Calculated properties

layered hexagonal (held flat) GaN with Sc on 33.3% of the cation sites, clamped to the wurtzite phase's (0001) plane at -3% biaxial strain, one quasi-random Ga32Sc16N48 cell
functional: HSE06 on r²SCAN+rVV10 geometries
remark: not checked against measurements
highest filled level relative to the wurtzite film's (aligned at the anions): 0.64 eV
lowest empty level relative to the wurtzite film's (aligned at the anions): -0.57 eV

thermal ALD of ruthenium films on Ru(10-15) from [Ru(acac)3] with consecutive O2 and H2 exposures, doses: 10 Pa for 2 s then 100 Pa for 10 s then 100 Pa for 10 s, with 5 s purges, acac: acetylacetonate
functional: a mean-field microkinetic model on RPBE//rev-vdW-DF2 (worse than guessing on published processes)
remark: this model missed its lab check; every site acts as a step edge in the model; the precursor already loosens a ligand as it lands; the model has no sink for the precursor's carbon, so any that stays limits growth; no growth of Ru; that may be false, as this functional puts deposition too far uphill
net Ru growth per cycle (100 °C): 0.00 atoms/nm²

an adatom of Ti on free-standing monolayer 1T-PtS2
functional: r²SCAN+rVV10
remark: one charge is never the lowest in HSE06 (negative U); such values missed their lab check
transition level above valence band (+2/+1): -0.31 eV
transition level below conduction band (+2/+1): 2.38 eV
transition level relative to the vacuum level (+2/+1): -6.99 eV

fluorinated bixbyite In2O3(111) with 3.4 F/nm², reaction In* + 3 F* + Al(CH3)3(g) → In vacancy + InF2(CH3)(g) + AlF(CH3)2(g) at a top In atom (originally bonded to 3 O and 3 F), surface unit cell of 1.78 nm²
functional: ωB97M-V//r²SCAN+rVV10
remark: r2SCAN+rVV10 missed its lab check on which materials etch
overall reaction energy per atom removed: 4.90 eV

amorphous MoO3 slab with a surface OH density of 4.1 per nm², modeling the native oxide on molybdenum, reaction OH* + AcOH → OAc* + H2O (AcOH = acetic acid), 1.46 nm² supercell, gas pressure 10 Pa
functional: transition-state theory on HSE06-D3(BJ)//r²SCAN+rVV10
remark: r2SCAN+rVV10 missed its lab check on sticking probabilities; a lower path may exist; one patch of a glass that a learned potential made
log10 of the net rate per site in s⁻¹, ignoring competing reactions (150 °C): 2.2
log10 of the net rate per site in s⁻¹, ignoring competing reactions (250 °C): 1.7
log10 of the net rate per site in s⁻¹, ignoring competing reactions (350 °C): 1.3
log10 of the net rate per site in s⁻¹, ignoring competing reactions (450 °C): 1.0

clean copper (111) surface, tetrakis(dimethylamido)hafnium adsorbed on a full inhibitor layer of trichloro(propyl)silane (bound by Si(nPr)Cl3 → SiC3H7Cl2* + Cl*; 2.0 per nm²), less one molecule per cell,, 1.48 nm² supercell, gas pressure 10 Pa
functional: transition-state theory on optB88-vdW//r²SCAN+rVV10
remark: not checked against measurements; with estimated vibrations
log10 of the equilibrium fractional coverage by the intact molecule, ignoring reactions (250 °C): -1.3

surface reaction CCCCC_ads → CCC_ads + C2_ads over Mo(321)
functional: harmonic transition-state theory on rev-vdW-DF2
remark: this method missed its lab check on barriers
log10 of the forward rate constant in s⁻¹ (200 °C): 7.5
log10 of the forward rate constant in s⁻¹ (300 °C): 8.5
log10 of the forward rate constant in s⁻¹ (400 °C): 9.2
log10 of the backward rate constant in s⁻¹ (300 °C, per site at unit coverages): 3.1

pristine RuAl (110) facet, surface Ru atom (bonded to 6 Al and 4 Ru, and to Si and I of the adsorbate; 0.3 Å above the adsorbate-free surface's top heavy atom) beside reacted SiI4 (split into ISi (on Ru) and 3 × I (on Ru)), at a coverage of 1.00/nm²
functional: r²SCAN+rVV10
remark: other products may be lower
shortest bond length Ru-Al: 2.60 Å
longest bond length Ru-Al: 2.79 Å
shortest bond length Ru-Ru: 2.98 Å
longest bond length Ru-Ru: 3.15 Å
bond length Ru-Si (to the adsorbate): 2.30 Å
bond length Ru-I (to the adsorbate): 2.72 Å